{"formula": "CsK2CeCl6", "sg": "R3", "xc": "r²SCAN", "elastic constant C44 [GPa]": 5.57, "largest spin moment on one atom [μB]": 0.995, "Poisson's ratio (Hill average)": 0.358, "longitudinal speed of sound in a polycrystal [km/s]": 2.786, "transverse speed of sound in a polycrystal [km/s]": 1.310, "elastic Debye temperature [K]": 131.4}
{"formula": "NaK2I3", "sg": "P-3m1", "xc": "PET-OMat-S (machine-learned potential)", "elastic constant C44 [GPa]": 8.53, "Poisson's ratio (Hill average)": 0.269, "longitudinal speed of sound in a polycrystal [km/s]": 2.515, "transverse speed of sound in a polycrystal [km/s]": 1.413, "elastic Debye temperature [K]": 134.4}
{"formula": "HfNiC", "sg": "P-62m", "xc": "GGA-PBEsol", "elastic constant C44 [GPa]": 143.0, "Poisson's ratio (Hill average)": 0.311, "longitudinal speed of sound in a polycrystal [km/s]": 5.669, "transverse speed of sound in a polycrystal [km/s]": 2.970, "elastic Debye temperature [K]": 445.7}
{"formula": "Ni3Sn2Pb", "sg": "R32", "xc": "PET-OMat-S (machine-learned potential)", "elastic constant C44 [GPa]": 58.79, "Poisson's ratio (Hill average)": 0.345, "longitudinal speed of sound in a polycrystal [km/s]": 3.909, "transverse speed of sound in a polycrystal [km/s]": 1.900, "elastic Debye temperature [K]": 242.3}